Computed values

| Formula | Space group | Case | Theory | Remark | Result |
|---|---|---|---|---|---|
| beta-Si3N4 | P63/m | B on Si's site next to C on Si's site, net spin 2 μB at charge +1 and 1 μB at charge 0, in a metastable form at charge 0 | HISS | such barriers missed their lab check, and real ones can be far lower | Marcus hole-capture barrier, q = 0 0.00 eV |
| Ta4N3 | I4/mmm | Be on N's site, vacancy-ordered rock-salt structure, the lowest of the inequivalent sites | r²SCAN | - | net Bader charge of beryllium 0.16 e; Be site moment, m(Be) 0 μB; defect relaxation volume 5.4 Å3; shortest beryllium-tantalum distance 2.22 Å |
| cubic boron nitride | - | substitutional carbon impurity at the boron site next to a nitrogen monovacancy, charge +1, spin 1/2, about C3v symmetry, nucleus: N with 4 B at 1.52 to 1.57 Å, 4.09 Å from the atom with the most spin, mean of 3 alike | HSE | - | a$_{iso}$(¹⁴N) 3.55 MHz; dipolar hyperfine coupling T of ¹⁴N (A∥ = A$_{iso}$ + 2T) 0.93 MHz; ¹⁴N nuclear quadrupole coupling constant 0.26 MHz; EFG asymmetry parameter η 0.65; spin-up minus spin-down electron count in the atom's Voronoi cell 0.015 electrons; spin-up minus spin-down s occupation in the atom's PAW sphere 0.001 electrons |
| monoclinic ZrO2 | P21/c | Ge on Zr's site next to Ge on Zr's site, charge +1, spin 1/2, about Ci symmetry, nucleus: O with 3 Zr at 2.09 to 2.19 Å, 2.5 Å from the atom with the most spin, mean of 2 alike | PBEsol on HSE06 geometries | - | Fermi contact hyperfine coupling a$_{iso}$ of ¹⁷O -5.78 MHz; uniaxial hyperfine constant b of the oxygen-17 nucleus (A∥ = a + 2b) -3.87 MHz; ¹⁷O quadrupole coupling constant -1.28 MHz; spin-up minus spin-down electron count in the atom's Voronoi cell 0.023 electrons |
| unpassivated (10$\bar{1}$0) face of wurtzite ZnO | - | ordered monolayer of the phosphonic acid C11H26NO3P (R-PO(OH)2 → RPO3H* + H*, R = 11-aminoundecyl, H* on a surface anion) | r²SCAN+rVV10 on rev-vdW-DF2 geometries | this kind of calculation missed its lab check; at one density or more, a proton has passed between the heads, so the equation gives their average form; at one density or more, protons moved, so the layer isn't quite the equation's product | packing density with the lowest energy per molecule among 2.39, 2.98 and 3.98 2.39 molecules/nm² |
| C | Fd-3m | Al on C's site next to Al on C's site, charge +1, spin 1/2, about Cs symmetry, nucleus: C with 4 C at 1.53 to 1.56 Å, 2.4 Å from the atom with the most spin | DD-PBE0 on HSE06 geometries | - | isotropic HFCC for ¹³C 14.4 MHz; axial component b of the carbon-13 hyperfine tensor (A∥ = a + 2b) 4.48 MHz; spin-up minus spin-down electron count in the atom's Voronoi cell 0.031 electrons |
| hydroxylated monoclinic HfO2(-111), with 2.3 terminal OH and 2.3 bridging OH per nm² | - | O atom (bonded to C, and to Hf of the surface; O-C 1.27 Å, O-surface Hf 2.26 Å) of intact adsorbed Co(CO)3(NO), coverage 0.76 per nm² | r²SCAN on r²SCAN+rVV10 geometries | a bond of the surface opens | O Bader charge (ground state) -1.24 e; q$_{Bader}$(O) with the core hole (hole charge included) -0.74 e; ΔN$_{Bader}$ of the adsorbate (core-hole state minus ground state, overestimates charge transfer) 0.27 |
| a-InGaZnO (In:Ga:Zn = 1:4:1) | - | O atom (bonded to 2 Ga and 1 Zn at 1.83 to 1.96 Å), quenched, defect-free, sample ID 4 | LAK on r²SCAN geometries | such values missed their lab check; a learned potential made the glass | ¹⁷O quadrupolar coupling constant C_Q 3.90 MHz |
| vanadium carbide | #225 | (100) surface, outermost C atom of a relaxed 1×1 slab, V–C-terminated on both sides, thickness 16.6 Å, interlayer spacing 2.07 Å at the cleavage plane | r²SCAN | - | outward displacement from the ideal bulk position 0.03 Å; magnitude of the lateral shift from the unrelaxed bulk position 0.00 Å; net Bader charge -1.50 e; shortest carbon-vanadium distance 2.08 Å |
| isolated Al adatom at the B-type step (triangular microfacet) on Pd(111) | - | - | RPBE | the same calculation in r2SCAN+rVV10 missed its lab check on barriers; the adatom is metastable, as it's lower once it enters or rearranges the surface; the slab's magnetism may be an artefact | hopping activation energy on the upper side of the step, on the terrace 0.148 eV; migration barrier along the step bottom, by hopping 0.272 eV; hopping barrier for interlayer transport down the step, measured from the upper-edge site 0.555 eV; Schwoebel barrier for hopping over the step edge (descent saddle less terrace saddle) 0.422 eV; energy barrier for an adatom at the upper step edge to descend by exchange with a step-edge atom 0.069 eV; step-edge (Ehrlich–Schwoebel) barrier for interlayer exchange, descent saddle minus terrace saddle -0.064 eV |
| Al3 Ru2 | #139 | vacancy-mediated migration of germanium, Ge on an Ru site next to an Ru vacancy, the lowest-energy complex having Ge shifted to Al's site, μ limits set by elemental references or spontaneous vacancies, other phases excluded | optB86b-vdW on r²SCAN geometries | the same calculation in r2SCAN missed its lab check; an upper bound; diffusion in real samples may be far faster | Q with thermal equilibrium vacancies (Ru-rich limit) 4.99 eV; Q with thermal equilibrium vacancies (Al-rich limit) 3.31 eV |
| pristine Co(0001) | - | ordered monolayer of the carboxylic acid C7HF5O2 (R-COOH → RCOO* + ½ H2, R = pentafluorophenyl), 2.72 × 10¹⁴ molecules/cm², 1 per cell | rev-vdW-DF2 | not checked against measurements; uncertain by about 0.2 μB | m$_{spin}$(coated FM slab) − m$_{spin}$(uncoated FM slab) -0.1 μB per molecule |
| amorphous In-Ga oxide (In:Ga = 2:1) | - | O atom (bonded to 3 In; 3.10 Å from the defect) at an O vacancy holding one H (charge -1; as H on metal; the missing O was bonded to 2 In and 1 Ga; nearest metals Ga at 1.9 Å, In at 2.2 Å, In at 2.3 Å, In at 3.0 Å and In at 3.6 Å) | r²SCAN | not checked against measurements; a learned potential made the glass; it may ionize in a larger cell; metals trap two of the electrons, and in HSE06 such forms are almost never as stable as charge +1; includes a lasting rearrangement of the glass; without the cell's charged background, about 0.2 eV higher per unit of positive charge; with the core hole its sign may differ | initial-state O 1s binding energy relative to the average for oxygen in the defect-free film -0.16 eV; defect-induced initial-state shift in the O 1s binding energy of the same atom 0.12 eV |
| polar orthorhombic (Pca21) HfO2 with Sc on 12.5% of the cation sites and Mo on 6.25% of the cation sites | - | stress-free, one quasi-random Hf26Sc4Mo2O64 cell, single domain, axis 1 the long one and 3 along the polarization as counted from fluorite | r²SCAN+rVV10 | not checked against measurements | piezoelectric tensor component e$_{33}$ -1.62 C/m²; piezoelectric tensor component e$_{31}$ -2.26 C/m²; piezoelectric tensor component e$_{32}$ -1.72 C/m²; piezoelectric tensor component e$_{15}$ -0.41 C/m²; piezoelectric tensor component e$_{24}$ 0.61 C/m² |
| lone Hf ad-atom on Nb(110) | - | - | RPBE | the same calculation in r2SCAN+rVV10 missed its lab check on metal adatoms | E$_b$ of the adatom relative to the free atom (negative = bound) -4.959 eV |
| ZrO$_2$:Sn (6.25 cat%) in the monoclinic P21/c phase | - | film constrained in plane to the (111) net of the polar phase, biaxially strained by -2%, own lowest-energy orientation, alloy modeled by one Zr$_{30}$Sn$_2$O$_{64}$ SQS | r²SCAN | not checked against measurements; the monoclinic phase is strongly distorted | mean strain-clamped static permittivity, electronic plus ionic 22.1; clamped out-of-plane static permittivity, long axis ≈55° and twofold axis ≈55° from the film normal, normal within its acute angle 20.9; mean high-frequency relative permittivity 4.81; minimum principal value of the static relative permittivity tensor at fixed strain 16.2; ε$_2$^S (static, ε$_1$^S ≤ ε$_2$^S ≤ ε$_3$^S, principal values) 21.9; highest principal static k value at fixed strain 28.1 |
| α-cristobalite SiO2(101) with 4.9 single silanols per nm² | - | band of the O-H stretch of weakly hydrogen-bonded OH bonded to Si (2 modes per cell) at the reacting site after the step O-SiMe3* + ZrCl4 → O-ZrCl3* + SiMe3Cl (earlier: SiMe3(NMe2) binds at O-H and loses NMe2 as HNMe2), 1.6 nm² cell | rev-vdW-DF2 | not checked against measurements; the product may have lower forms | IR band intensity per simulation cell (electric field along the surface normal) 75 km/mol |
| oxygen vacancy with incorporated nitrogen near the interface of amorphous SiO$_2$ on amorphous InGaZnO$_4$, model 2 | - | 1.3 Å into the a-InGaZnO$_4$ from interface 2 | HISS | one site in one model; a lower structure may be missing; includes a wider rearrangement of the stack; an unsure charge correction; not checked against measurements | binding energy with respect to atomic N (positive = exothermic binding) at E$_F$ = E$_V$ of amorphous InGaZnO$_4$ 9.25 eV; nitrogen binding energy (positive when bound, relative to the free atom) for a midgap Fermi level in amorphous InGaZnO$_4$ 3.92 eV |
| Pb at the Cu(111)/TiN(111) coincidence interface with N-terminated TiN | - | optimal segregation site, A = 0.66 nm² per solute, coincidence lattice of 4:3 surface meshes, azimuthal rotation 30°, TiN strained by -2.4% and -2.4% | r²SCAN | an idealized interface, with no sites tried inside the TiN | d$_{min}$(Pb-Cu) at the Pb solute 2.63 Å; atoms-in-molecules (AIM) charge of the Pb solute atom 0.13 e; Voronoi atomic volume of segregated Pb 13.2 Å3 |
| rutile titanium dioxide | #136 | substitutional aluminum impurity at the titanium site next to an interstitial hydrogen atom, charge -1, spin 1/2, about C1 symmetry, nucleus: Ti with 6 O at 1.87 to 2.05 Å, 2.89 Å from the atom with the most spin | HSE | - | spin-up minus spin-down electron count in the atom's Voronoi cell 0.064 electrons; spin-up minus spin-down s occupation in the atom's PAW sphere 0.001 electrons; d-projected spin magnetization within the atom's PAW sphere 0.064 electrons |
| slab model of the orthorhombic Pca21 HfO$_2$ (010) surface (free-standing, 6 cation layers) | - | polar axis c, 2×1 cell, bare, doped with 2 La for Hf and 1 O vacancy per 53 Å² cell, dopants in the outermost cation layer at the face with the higher vacuum level before doping | PBEsol on r²SCAN+rVV10 geometries | not checked against measurements; includes a lasting rearrangement of the host | dopant solution energy (source: hexagonal La$_2$O$_3$, sink: monoclinic HfO$_2$) -0.667 eV per La; doping-induced change in the work function difference between faces (initially higher vacuum-level face minus initially lower) -2.21 eV |
| NH$_2$ adsorbate on Ge(111) with a complete Ge–Cl termination layer | - | undissociated, 0.80 molecules/nm² | rev-vdW-DF2//r²SCAN+rVV10 | not checked against measurements; distant slab atoms move, so it may depend on the cell's size | adsorption energy, defined as E(adsorbate/surface) − E(surface) − E(free adsorbate) -1.16 eV |
| TiN(111) with NH adsorbed at 100% of the lattice positions that the next N atoms would occupy | - | surface Ti atom (bonded to 6 N, and to N of the adsorbate; 0.8 Å below the adsorbate-free surface's top heavy atom) beside adsorbed atomic N, at a coverage of 1.08/nm² | RPBE ΔSCF on r²SCAN+rVV10 geometries | its lab check passed, but had no case like this; an idealized termination; a bond of the surface opens | E$_B$(Ti 2p3/2) − E$_B$(substrate Ti 2p3/2) 0.15 eV |
| HfZrO4 | Pc | Sc on Hf's site next to a vacancy of O, polar orthorhombic phase, Hf and Zr in alternate (001) planes, charge +2, spin 1/2, on the O site with 2 Hf and 1 Zr at a mean 2.11 Å, about C1 symmetry, nucleus: O with 2 Zr at 2.02 to 2.30 Å and 1 Hf at 2.11 Å, 2.54 Å from the atom with the most spin | r²SCAN on HSE06 geometries | - | spin-up minus spin-down electron count in the atom's Voronoi cell 0.136 electrons |